Computed values

O5 Sc2 Zr1(10-1) surface [No. 15], against: GaAs by r²SCAN (remark: about 0.6 eV more on a face of like energy) → ionisation potential from a semi-local functional 7.22 eV, electron affinity (semilocal DFT) 2.81 eV